DFT results

r²SCAN + T-matrix and Boltzmann transport gives cobalt at the boron position (Co$_{B}$) in boron nitride [F$\bar{4}$3m] (1×10^20 uncharged defects per cm³, each with 2 unpaired electrons) (remark: this method missed its lab check; leaves out scattering by the defect's spin or reorientation; rough, as its electronic state depends on the k-points; the force constants are rough) a κ$_{L}$ (300 K, defect mass perturbation only) of 373 W m-1 K-1 and a κ$_{lat}$ at room temperature with the defect modeled as a pure force-constant perturbation of 359 W m-1 K-1.
RPBE on r²SCAN geometries predicts that potassium diffusing by the vacancy mechanism in AlCTa$_{2}$ [P6$_{3}$/mmc] (Al-site substitutional–vacancy pair, vacancy also on the Al site) (remark: the same calculation in r2SCAN missed its lab check; diffusion in real samples may be far faster) has a Q with thermal equilibrium vacancies (relative to bulk Al) of 3.20 eV.
RPBE+D4 gives Zn at the coincidence interface between Ru(0001) and bilayer graphene (1 solute atom/0.82 nm², supercell matching 13:16 surface cells, rotation θ = 13.9°, ε(graphene) = -1%, -1%) (remark: the same calculation in r2SCAN missed its lab check; an idealized interface, with no sites tried inside the graphene; its dispersion energy is unsure; its electronic state is unsure) a change in work of separation per solute atom (Rice-Wang model, solute left on the graphene surface, negative for embrittlement) of 1.73 eV.
r2SCAN predicts that an O atom (bonded to 2 Ga and 2 Zn; 3.90 Å from the defect) at an O vacancy holding two H (charge +2; as one H on metal and a hydroxyl; the missing O was bonded to 2 Ga and 1 Zn; nearest metals Ga at 1.9 Å, Ga at 1.9 Å, Ga at 2.9 Å, Zn at 3.0 Å and Zn at 3.3 Å) in amorphous ternary oxide containing gallium and zinc in a mole ratio of 1 to 2 (remark: not checked against measurements; a learned potential made the glass; without the cell's charged background, about 0.2 eV higher per unit of positive charge; with the core hole its sign may differ) has a ΔE$_{B}$(O 1s, initial state) with respect to the pristine-film O average of 0.51 eV and an initial-state ΔBE(O 1s) vs. the same atom without the defect of 0.12 eV.